DFT results

Co(0001) bonded to LiCl(110) by r2SCAN+rVV10 → spacing 2.37 Å
Ti5Si3/Si(111) interface, with Pt segregated at the interface by r2SCAN with HSE06 band edges (remark: this method failed its lab check) → electron barrier 0.41 eV, hole barrier 0.71 eV